[PET-MAD-S 1.6 (machine-learned potential)] AlAs₅Ga₅Sb (Pm, no. 6), neutral F interstitial defect, 24 atoms per supercell, pure elements as reference: formation energy E_f = -2.63 eV
[r²SCAN+D3(BJ)-ATM] C₂SbSc₃ (P6₃/mmc, no. 194): density of states N(E) averaged over approximately EF ± 0.4 eV = 0.529 states/eV per atom
[MS0] Se₂TeY₄ (R3̄m, no. 166), neutral Se self-interstitial, 28 atoms per supercell, pure elements as reference (remark: doubtful: it includes the strain energy of another functional's geometry): formation energy E_f = -3.26 eV
[DFT (PBEsol)] Zr2TiGeO8 (Imm2), (100) surface, 9.9 Å film: IP = 6.92 eV
[HSE06 hybrid DFT] FePt₂W (I4/mmm, no. 139), (1 0 0) slab, 3.8 Å thick: calculated E_gap = 0.00 eV
[r2SCAN meta-GGA] GaMg₂MnN₄ (Pmn2₁, no. 31): hole conductivity effective mass (directional harmonic mean) = 1.345 m₀, largest atomic spin magnetic moment = 1.708 μB
[HSE06 hybrid DFT] ordered Sc₀.₆₂₅In₀.₂₅Al₀.₁₂₅N (C222, no. 21), neutral Al-on-In antisite, 48-atom supercell: calculated width of the largest electronic gap close to EF = 2.149 eV, calculated E_LUMO − E_HOMO = 2.149 eV
[r2SCAN meta-GGA] Mo₂Nb₂P₇Ta₃ (P3m1, no. 156), Zr substituting for Nb (site 2 of 2), 1-in-6 replacement: substitution energy = -0.29 eV